{"formula": "rhombohedral KNbO3", "sg": "R3m", "case": "+3% shear strain between [11-20] and [1-100]", "measured": "unstrained KNbO3 (Amm2): electronic permittivity 4.69, refractive index 2.3", "xc": "DFT (PBEsol)", "lowest optical phonon at the zone centre (negative if imaginary) [cm⁻¹]": 145.7, "mean electronic relative permittivity": 5.522, "long-wavelength refractive index (mean over directions)": 2.350}
{"formula": "ordered InP0.5As0.5", "sg": "R3m, no. 160", "xc": "N12", "remark": "without LO-TO splitting", "highest zone-center phonon frequency [cm⁻¹]": 328}
{"formula": "3R-WS2", "sg": "R3m", "case": "+2.4% shear strain between [11-20] and [1-100]", "xc": "rVV10", "lowest optical phonon at the zone centre (negative if imaginary) [cm⁻¹]": 278.2}
{"formula": "Al2GaB2As5", "sg": "R3m, no. 160", "case": "in the InAl2B2As5 lattice", "xc": "MACE-MPA-0 (machine-learned potential)", "remark": "without LO-TO splitting", "highest zone-center phonon frequency [cm⁻¹]": 415}
{"formula": "Ti2PbSnO6", "sg": "I4mm, no. 107", "xc": "DFT (PBEsol)", "formation energy [eV per atom]": -2.41}
{"formula": "SnCo4Ag", "sg": "F-43m, no. 216", "xc": "r2SCAN meta-GGA", "density of states within about 0.2 eV of the Fermi level [states/eV per atom]": 0.987, "spin polarisation near the Fermi level [%]": -58.43, "largest spin moment on one atom [μB]": 1.993}
{"formula": "InAuTe4", "sg": "C2/m, no. 12", "xc": "r2SCAN meta-GGA", "remark": "without LO-TO splitting", "highest zone-center phonon frequency [cm⁻¹]": 177}
{"formula": "AlPdTi", "sg": "P6_3/mmc, no. 194", "case": "ε_biax = +1% in the (0001) plane", "xc": "OFR2", "density of states within about 0.2 eV of the Fermi level [states/eV per atom]": 0.710, "energy relative to the unstrained cell [meV/atom]": 2.221, "mean in-plane stress, positive in tension [GPa]": 2.705}